{"compound": "wurtzite gallium nitride", "space_group": "P63mc", "system": "Cd_Ga-Mn_Ga, charge -1, spin 2, about Cs symmetry, nucleus: Cd with 4 N at 2.17 to 2.22 Å, part of the defect, 3.1 Å from the atom with the most spin", "method": "PBEsol on HSE06 geometries", "remark": "the isotropic part lacks core polarization", "¹¹¹Cd isotropic hyperfine coupling constant [MHz]": -14.9, "anisotropic ¹¹¹Cd hyperfine coupling constant b (A∥ = a + 2b) [MHz]": 0.19}
{"compound": "zincblende SiGe", "system": "Cd_Si, an ordered alloy, charge 0, spin 1, about C3v symmetry, nucleus: Cd with 4 Ge at 2.50 to 2.60 Å, part of the defect, 2.6 Å from the atom with the most spin", "method": "PBEsol on HSE06 geometries", "remark": "the ground state is unsure; probably depends on the cell's size; the isotropic part lacks core polarization", "¹¹¹Cd isotropic hyperfine coupling constant [MHz]": 28.1, "anisotropic ¹¹¹Cd hyperfine coupling constant b (A∥ = a + 2b) [MHz]": 19.8}
{"compound": "C (carbon)", "space_group": "Fd-3m", "system": "Cd_C, charge -1, spin 1/2, about C3v symmetry, nucleus: Cd with 12 C at 1.90 to 2.60 Å, part of the defect, 1.94 Å from the atom with the most spin", "method": "DD-PBE0 on HSE06 geometries", "remark": "the isotropic part lacks core polarization", "¹¹¹Cd isotropic hyperfine coupling constant [MHz]": 276, "anisotropic ¹¹¹Cd hyperfine coupling constant b (A∥ = a + 2b) [MHz]": -161}